Calculated properties

A freestanding 0.63-nm-thick (110)-oriented thin film of RuAl (space group #221) (slab of 3 atomic layers, ordered H adlayer (7.9 atoms/nm²) on the top surface) was studied in r2SCAN meta-GGA (remark: magnetic here, unlike the bulk, perhaps spuriously), where its relaxed interlayer spacing (layers 1 and 2 from the top) equals 2.107 Å and its relaxed interlayer spacing (layers 2 and 3 from the top) equals 2.081 Å. A freestanding 0.69-nm-thick (111)-oriented thin film of Al (space group #225) (slab of 3 atomic layers, ordered Cl adlayer (7.3 atoms/nm²) on the top surface) was studied in r2SCAN meta-GGA (remark: partly reconstructed from the ideal cut), where its relaxed interlayer spacing (layers 1 and 2 from the top) equals 2.386 Å and its relaxed interlayer spacing (layers 2 and 3 from the top) equals 2.431 Å. A free-standing 0.64 nm thick (001) film of TiSi2 (space group Fddd) (with a the shortest axis and c the longest, 3 atomic layers, with 5.1 F atoms/nm² adsorbed in an ordered layer on the top face) was studied in r2SCAN meta-GGA (remark: magnetic here, unlike the bulk, perhaps spuriously), where its relaxed interlayer spacing (layers 1 and 2 from the top) equals 2.206 Å and its relaxed interlayer spacing (layers 2 and 3 from the top) equals 2.137 Å. Within DFT (PBEsol), a free-standing 0.41 nm thick (111) film of CoAl (space group Pm-3m) (5 atomic layers, both faces Al-terminated) is found to have a relaxed interlayer spacing (layers 1 and 2 from the top) of 0.870 Å, a relaxed interlayer spacing (layers 2 and 3 from the top) of 0.750 Å and a relaxed interlayer spacing (layers 3 and 4 from the top) of 0.750 Å.